Computed values

formula; symmetry; system; theory; remark; surface energy [J/m2]; measured
gallium(III) nitride (112̄0); R3̄m; 9.4 Å thick layer; DFT-LDA; doubtful: it includes the strain energy of another functional's geometry; 1.90; -
TiNbO4; I-4m2; (100) surface, 7.8 Å film; DFT (PBEsol); -; 0.66; -
HfTiN (010); Cmmm; 11.2 Å thick layer; SevenNet-l3i5 (machine-learned potential); -; 1.63; -
LiZnP; F-43m; (110) surface, 18.3 Å film; PBE+D3(BJ); doubtful: it includes the strain energy of another functional's geometry; 0.94; -
Na₂CdPb (110); F4̄3m; 10.6 Å thick layer; DFT (PBEsol); doubtful: it includes the strain energy of another functional's geometry; 0.39; -
CdZnO₂ (112̄0); R3m; 10.1 Å thick layer; DFT (PBEsol); -; 0.74; -
NiFe (112̄0); R3̄m; 4.9 Å thick layer; PET-OMat-S (machine-learned potential); -; 2.33; -
Sn₃C₂Ge (112̄0); P3m1; 3.8 Å thick layer; PET-OMAD-S (machine-learned potential); -; 0.81; -
Co2NiSi6; I4/mmm; (100) surface, 5.6 Å film; r2SCAN meta-GGA; doubtful: the cells may differ in a second way, such as a distortion that only some of them made, so their differences needn't come from the stated change; 1.83; -
zincblende gallium(III) phosphide (110); -; 11.7 Å thick layer; DFT (PBEsol); -; 0.87; surface energy = 0.94 J/m² ((110) face, fracture energy, fracture experiments)
wurtzite BP; P63mc; (10-10) surface, 16.6 Å film; DFT (PBE); -; 1.48; -
palladium monosilicide (001); Pmmn; 15.0 Å thick layer; PET-OMAD-S (machine-learned potential); -; 1.21; -
disodium selenate (010); Fddd; 12.9 Å thick layer; DFT (PBE); -; 0.33; -
GaAlN₂ (010); Cm; 7.9 Å thick layer; PBE+D3; doubtful: it includes the strain energy of another functional's geometry; 2.36; -
Pb2P2S7; C2; (001) surface, 7.3 Å film; DFT (PBEsol); -; 0.14; -
Zn₆SeTe₅ (100); C2; 12.7 Å thick layer; DFT (PBEsol); -; 0.33; -
SrPd2As2; I4/mmm; (100) surface, 4.4 Å film; DFT-LDA; doubtful: it includes the strain energy of another functional's geometry; 0.89; -
Mg3Cd; P63/mmc; (0001) surface, 7.6 Å film; DFT (PBE); -; 0.53; -
NbWO₄ (100); Cmmm; 13.9 Å thick layer; DFT-LDA; -; 1.74; -
Ga2NAs; P3m1; (11-20) surface, 7.1 Å film; PET-OMAD-S (machine-learned potential); -; 0.14; -
Cd₂HgSTe₂ (010); Imm2; 8.9 Å thick layer; PET-MAD-S 1.6+D3(BJ) (machine-learned potential); -; 0.35; -
CaMn₂P₂ (112̄0); P3̄m1; 3.7 Å thick layer; DFT (PBE); doubtful: it includes the strain energy of another functional's geometry; 1.19; -
M'-yttrium orthotantalate (010); -; 16.3 Å thick layer; DFT (PBE); doubtful: it includes the strain energy of another functional's geometry; 0.62; -
Ge5Si2C3; R3m; (11-20) surface, 3.5 Å film; DFT-LDA; doubtful: it includes the strain energy of another functional's geometry; 0.77; -
palladium monoselenide (112̄0); P6₃/mmc; 5.7 Å thick layer; DFT (PBE); doubtful: it includes the strain energy of another functional's geometry; 0.46; -
CrB4; Immm; (110) surface, 9.6 Å film; r²SCAN+rVV10; doubtful; 2.77; -
PbSi₂Ge₃ (010); Imm2; 12.2 Å thick layer; DFT (PBEsol); -; 1.05; -
PtNiAl2; I4/mmm; (100) surface, 10.4 Å film; SevenNet-0 (machine-learned potential); -; 1.01; -
CdZn₂S₂Se (100); I4̄m2; 7.9 Å thick layer; DFT-LDA; doubtful: it includes the strain energy of another functional's geometry; 0.55; -
orthorhombic indium(II) sulfide (010); -; 16.0 Å thick layer; MACE-MPA-0+D3(BJ) (machine-learned potential); -; 0.84; -
wolframite-type ScTaO4; P2/c; (001) surface, 10.2 Å film; DFT (PBE); doubtful: it includes the strain energy of another functional's geometry; 1.27; -
tungsten mononitride (101̄0); P6₃mc; 10.0 Å thick layer; DFT (PBEsol); -; 1.35; -